First-principles data

one H atom filling a single Mo vacancy 4.1 Å beneath the Si-terminated (110) facet of Mo3Si, H at the side of the vacancy, vacancy formation included by BEEF-vdW on rescaled rev-vdW-DF2 geometries (remark: the same calculation in rev-vdW-DF2 missed its lab check on pure metals) -> substitution energy (H taken from gaseous ½ H2, Mo returned to solid Mo) 2.32 eV
the gas-phase ligand exchange VCl4 + AlH(CH3)2 → VHCl3 + Al(CH3)2Cl by CCSD(T)//ωB97X-D3(BJ) (remark: not checked against measurements) -> reaction enthalpy at 298 K -41.4 kJ/mol
elementary step AlH(CH3)* → Al(CH3)* + H* on D0₂₃-type ZrAl3(110) with Al termination by r²SCAN+rVV10//rev-vdW-DF2 (remark: the same calculation in rev-vdW-DF2 missed its lab check) -> activation barrier from the adsorbed reactant 0.29 eV
amorphous Y2O3, one triplet O2 molecule, at one cell's bottleneck, in a ring of 4 Y and 4 O atoms, centred 1.74 Å from the nearest atom of the undisturbed glass, closest contact O to O 2.08 Å by transition-state theory on r²SCAN+rVV10 (remark: not checked against measurements; a learned potential made the glass; the search can miss sites where the gas takes an electron or reacts; for the intact gas, which may also react with the glass; the gas is partly an ion, which semilocal DFT favours; some of the gas's spin passes to the glass; the barrier is only a lower bound for its path; uncertain by an order of magnitude or more; a real film may be far more permeable) -> log10 of the permeability in mol/(m s Pa) (that cell's, dilute gas, 25 °C) -41.3, log10 of the permeability in mol/(m s Pa) (that cell's, dilute gas, 200 °C) -32.0, log10 of the permeability in mol/(m s Pa) (that cell's, dilute gas, 400 °C) -27.1